Compound, Space group, Theory, Result
AlSiCN, R3m, DFT (r2SCAN), mass per unit volume 3.24 g cm⁻³; E_coh per atom 6.08 eV/atom
ordered Ta0.5Nb0.5C, P63/mmc, DFT (r2SCAN), V/N 11 A^3/atom